Calculated properties

Crystal	Symmetry	System	Theory	Remark	Isotropic hyperfine coupling to arsenic-75 [MHz]	Axial hyperfine interaction parameter b for ⁷⁵As (where A∥ = a + 2b) [MHz]
zinc-blende GaAs	F-43m	Pt on Ga's site, charge 0, spin 3/2, about Td symmetry, nucleus: As with 4 Ga at 2.45 to 2.46 Å, 6.18 Å from the atom with the most spin, mean of 12 alike	DD-PBE0 on HSE06 geometries	the ground state is unsure; the isotropic part lacks core polarization	14.4	3.86